DFT results

Formula & Symmetry & System & Functional & Work function [eV] \\
\hline
vanadium disulfide (VS₂) & Cmce & isolated sheet, 1 layer & rev-vdW-DF2 & 6.1 \\